RPBE + transition-state theory with r2SCAN vibrations gives Ni5Al3 (Cmmm) (stoichiometric crystal, with the a axis shorter than b) (remark: the same calculation in r2SCAN missed its lab check on diffusion in compounds; a lower path may exist) a local Arrhenius slope at 300 °C, as an activation energy, of the net-transport (not tracer) diffusivity of Ni in the a direction of 2.14 eV, a log10 of the mass-transport (non-tracer) diffusion coefficient of Ni along the a axis in cm²/s at 100 °C of -30.6, a log10 of the mass-transport (non-tracer) diffusion coefficient of Ni along the a axis in cm²/s at 300 °C of -20.5 and a log10 of the mass-transport (non-tracer) diffusion coefficient of Ni along the a axis in cm²/s at 400 °C of -17.7. RPBE + transition-state theory with r2SCAN vibrations predicts that NiSi (Pnma) (0.2 at.% excess Ni) (remark: the same calculation in r2SCAN missed its lab check on diffusion in compounds; a lower path may exist) has a local Arrhenius slope at 300 °C, as an activation energy, of the net-transport (not tracer) diffusivity of Ni in the a direction of 2.15 eV, a log10 of the mass-transport (non-tracer) diffusion coefficient of Ni along the a axis in cm²/s at 100 °C of -31.3, a log10 of the mass-transport (non-tracer) diffusion coefficient of Ni along the a axis in cm²/s at 300 °C of -21.6 and a log10 of the mass-transport (non-tracer) diffusion coefficient of Ni along the a axis in cm²/s at 400 °C of -18.7. RPBE + transition-state theory with r2SCAN vibrations predicts that Ni2Si (Pnma) (0.2 at.% excess Ni) (remark: the same calculation in r2SCAN missed its lab check on diffusion in compounds; a lower path may exist) has a local Arrhenius slope at 300 °C, as an activation energy, of the net-transport (not tracer) diffusivity of Ni in the a direction of 2.25 eV, a log10 of the mass-transport (non-tracer) diffusion coefficient of Ni along the a axis in cm²/s at 100 °C of -31.5, a log10 of the mass-transport (non-tracer) diffusion coefficient of Ni along the a axis in cm²/s at 300 °C of -20.9 and a log10 of the mass-transport (non-tracer) diffusion coefficient of Ni along the a axis in cm²/s at 400 °C of -17.9. PBEsol + transition-state theory with r2SCAN vibrations gives Al3Ni (#62) (0.2 at.% excess Ni) (remark: the same calculation in r2SCAN missed its lab check on diffusion in compounds; leaves out a mechanism that could be faster; a lower path may exist) a local Arrhenius slope −kB ∂ln D/∂(1/T) at 300 °C for net-transport, non-tracer D of Ni along c of 1.72 eV, a base-10 logarithm of the net-transport diffusion coefficient of nickel along [001], as distinct from its tracer value, in cm²/s at 100 °C of -26.3, a base-10 logarithm of the net-transport diffusion coefficient of nickel along [001], as distinct from its tracer value, in cm²/s at 300 °C of -18.2 and a base-10 logarithm of the net-transport diffusion coefficient of nickel along [001], as distinct from its tracer value, in cm²/s at 400 °C of -16.0. r2SCAN + transition-state theory with r2SCAN vibrations gives nickel monoaluminide (NiAl) (#221) (0.2 at.% excess Ni) (remark: this method missed its lab check on diffusion in compounds; a lower path may exist) a diffusion activation energy Q of Ni for net transport, not tracer diffusion, at 300 °C of 3.05 eV, a log₁₀(D / cm² s⁻¹) for net Ni transport at 100 °C (non-tracer) of -44.9, a log₁₀(D / cm² s⁻¹) for net Ni transport at 300 °C (non-tracer) of -30.7, a log₁₀(D / cm² s⁻¹) for net Ni transport at 400 °C (non-tracer) of -26.7, an Arrhenius prefactor of the net-transport (non-tracer) diffusivity of Ni of 0.0001 cm²/s and a ΔV* for Ni diffusion (net transport, not tracer) of 1.13 atomic volumes.